| crystal | symmetry | system | method | remark | result |
|---|---|---|---|---|---|
| Cu$_{3}$Fe$_{2}$Ge | P6$_{3}$/mmc, No. 194 | - | SevenNet-0 (machine-learned potential) | without LO-TO splitting | maximum zone-center phonon frequency (no LO-TO splitting) 416 cm^-1 |
| Ag$_{5}$PO$_{4}$F$_{2}$ | Amm2, No. 38 | +3% [100] uniaxial strain | hybrid DFT (HSE06) | - | computed E$_{g}$^dir 1.960 eV; strain energy 2.726 meV atom⁻¹; uniaxial normal stress (compression negative) 1.886 GPa |
| RuCu4Al5 | C2/m | - | DFT (PBEsol) | - | atomic volume 13.9 A^3/atom |
| Os$_{2}$TaMg | P4/mmm, No. 123 | - | DFT (PBEsol) | - | Debye temperature (elastic) 346.6 K |
| Bi$_{4}$As$_{2}$Se$_{3}$ | P$\bar{3}$m1, No. 164 | -0.75% [1$\bar{1}$00] uniaxial strain | rev-vdW-DF2 | - | strain energy 0.366 meV atom⁻¹; uniaxial normal stress (compression negative) -0.542 GPa |
| SnPb₃TeSSe₂ | C2/m | - | hybrid DFT (HSE06) | - | computed E$_{g}$^dir 0.584 eV |
| TiMo2S2Se4 | P3m1 | - | vdW-DF3-opt1 | - | computed band gap 0.00 eV |
| Pd2Co3Ni2 | R3m | - | DFT (r2SCAN) | - | cell length a 2.584 angstrom; length of lattice vector c 43.87 angstrom; D$_{calc}$ 9.953 g/cm3; mean NN distance 2.495 angstrom |
| SnInCsF$_{6}$ | P312, No. 149 | - | DFT (r2SCAN) | - | atomic volume 22.9 A^3/atom |
| BaSrPb$_{2}$Se$_{4}$ | P2/m | - | SOGGA | - | atomic volume 30.2 A^3/atom |
| PdMoTiHf | P4mm, No. 99 | - | DFT (PBEsol) | without LO-TO splitting | maximum zone-center phonon frequency (no LO-TO splitting) 280 cm^-1 |
| Ir$_{4}$Fe | C2/m, No. 12 | - | PET-OMat-S (machine-learned potential) | - | G$_{VRH}$ 194.2 GPa; E$_{VRH}$ 454.3 GPa; Poisson's ratio (Hill) 0.170; aggregate compressional wave velocity V$_{P}$ 4.961 km/s; S-wave velocity of the polycrystalline material 3.128 km/s; Debye temperature (elastic) 427.3 K |
| YNaSSe | R3m, No. 160 | [0001]–[1$\bar{1}$00] shear strain: +4.5% | HSE06+BSE | - | optical transition energy (median) 5.648 eV |
| Mo$_{3}$ZrS$_{7}$Te | P3m1, No. 156 | - | rev-vdW-DF2 | - | computed band gap 0.00 eV |
| AlFeOsTi | F$\bar{4}$3m, No. 216 | under biaxial strain of +3.6% in the (001) plane | hybrid DFT (HSE06) | - | net spin moment 0.74 μB per atom |
| Sr3TiFe2O9 | P4/mmm | - | PET-OMat-S (machine-learned potential) | without LO-TO splitting | maximum zone-center phonon frequency (no LO-TO splitting) 630 cm^-1 |